Computed values

Crystal & System & Functional & Remark & Result \\
\hline
(110) surface of aluminum, initially bare, with 6.7 oxygen atoms added per square nanometer & recoil ejection of O from the surface, oxygen at the very top of the slab, attached through 2 O–Al bonds, recoiling perpendicularly outward, 0 K, 0.90 nm² cell & r²SCAN molecular dynamics & not checked against measurements & estimated outward kinetic energy of the ejected O atom after a recoil of 10.56 eV 0.84 eV; estimated outward kinetic energy of the ejected O atom after a recoil of 11.14 eV 1.62 eV; estimated outward kinetic energy of the ejected O atom after a recoil of 12.39 eV 3.01 eV \\
(0001) surface of ruthenium, initially bare, with 5.3 oxygen atoms added per square nanometer & recoil ejection of O from the surface, oxygen at the very top of the slab, attached through 3 O–Ru bonds, recoiling perpendicularly outward, 0 K, 0.76 nm² cell & r²SCAN molecular dynamics & not checked against measurements & estimated outward kinetic energy of the ejected O atom after a recoil of 5.67 eV 0.16 eV; estimated outward kinetic energy of the ejected O atom after a recoil of 7.818 eV 2.36 eV \\